Simulation summary

- wurtzite gallium nitride in P6_3mc, No. 186, complex formed by gallium-site tin and gallium-site calcium, charge +1, spin 1/2, about C1 symmetry, nucleus: N with 3 Ga at 1.95 to 1.99 Å and 1 Ca at 2.24 Å, with the most spin: HSE06 net p spin on the atom (in its PAW sphere) 0.505 electrons
- wurtzite AlN in P63mc, Si on Al's site next to interstitial N, charge +1, spin 1/2, about Cs symmetry, nucleus: N with 1 N at 1.35 Å, 1 Si at 1.70 Å and 3 Al at 2.17 to 2.24 Å, part of the defect and with the most spin: HSE06 net p spin on the atom (in its PAW sphere) 0.318 electrons